formula; system; method; substitution energy E_sub [eV]
A15 niobium-germanium; As_Ge defect, site fraction 1/8; PBEsol; -0.3